Computed values

- thortveitite-type In2Si2O7, (010) in-plane biaxial strain of -1.5%: r²SCAN (remark: doubtful) direction-averaged hole mass m_h (harmonic mean) 2.279 m₀
- Ge3Si2C (Cm), at 6 GPa: r²SCAN distance from germanium to the furthest atom in its first coordination sphere 2.399 angstrom, volumetric change -5.038 %